crystal, space group, system, theory, remark, result, experiment
HfNi4As4, Pm, -, r²SCAN+rVV10, -, volume 14.5 Å³ per atom, -
IrSbTe, P2_13, -, r²SCAN+rVV10, -, volume 22.1 Å³ per atom, -
TiV2O4, Fd-3m, (331) face, r²SCAN+U, -, surface energy 1.77 J/m^2, -
AgCo2O4, C2/m, -, HSE, -, volume 10.0 Å³ per atom, -
Li3ScNi2, Cm, -, r²SCAN, -, volume 16.9 Å³ per atom, -
La3Mg6Sb7O28, P-1, (10-1) face, r²SCAN, may be polar, surface energy 1.35 J/m^2, -
Co2Ge3S8, P-4, "double counting: following, bands: pbesol, kelvin: 600", PBEsol+DMFT at 600 K, -, "smaller of the magnetic-ion shares of the valence and conduction band edge states in DMFT, taken as 0 when no gap exists or a wide band sets it 27 %", -
Lu2CuFeO5, Pmn2_1, -, r²SCAN+U, -, volume 13.2 Å³ per atom, -
Y2VTe5, C2, -, r²SCAN+rVV10, the magnetic order is undecided, net magnetization 0.38 μB/atom, -
Ru3Ge2, Pnma, -, r²SCAN, -, E_form 0.03 eV per atom, -
Zr2FeRh, Fm-3m, -, r²SCAN, -, bulk modulus K 149 GPa, -
Cu2Sb-type MnAlGe, P4/nmm, -, r²SCAN, -, theoretical density 5.76 g/cm^3; E_coh 3.76 eV per atom; density of states at the Fermi level 0.306 per eV per atom, density 5.65 g/cm³ (tetragonal)
Sr2ScO3Cl, C2/m, (100) face, r²SCAN+rVV10, -, ionization potential 5.51 eV, -
As2PoTe2, R-3m, (0001) surface, r²SCAN+D4, -, ionization potential 4.93 eV, -
Ba3V2O7, P2_1/c, -, r²SCAN, -, volume 18.9 Å³ per atom, -
B2 MnZn, -, (210) face, r²SCAN, -, surface energy 1.62 J/m^2, -